DFT results

rutile (TiO2), O vacancy complexed with Al replacing Ti, charge 0, spin 1/2, about C1 symmetry, nucleus: Ti with 6 O at 1.86 to 2.04 Å, 2.8 Å from the atom with the most spin; HSE06 hybrid DFT (remark: hardly checked against measurements for such a metal; much of the isotropic part may be the PAW potential's error; the orbital term is left out, and may be large); principal value of A(⁴⁷Ti) with the smallest magnitude 1.45 MHz; principal value of A(⁴⁷Ti) with the second-largest magnitude 4.76 MHz; largest-magnitude principal value of the ⁴⁷Ti hyperfine tensor 9.30 MHz; core spin-polarisation contribution to the ⁴⁷Ti Fermi contact term 8.55 MHz